DFT results

compound; system; theory; remark; energy barrier for polarization reversal [meV per formula unit]
wurtzite ZnO with Mg on 50% of the cation sites; (0001) film at +1% biaxial strain, one quasi-random Zn24Mg24O48 cell, lowest unconstrained path found for polarization reversal in 48 formula units; DFT (PBEsol); not checked against measurements; 48.6